Simulation summary

At the r2SCAN level, Pb2K6O5 (12-2) (No. 2) (O-terminated, with K6Pb2O4 beneath, from the bulk band edges) shows a VBM depth below vacuum of 3.33 eV. According to r2SCAN, La5Si3O13 (10-11) (No. 176) (terminated by a half layer of O, with La, O, a half layer of O and LaSiO beneath, from the bulk band edges) has a VBM depth below vacuum of 2.46 eV.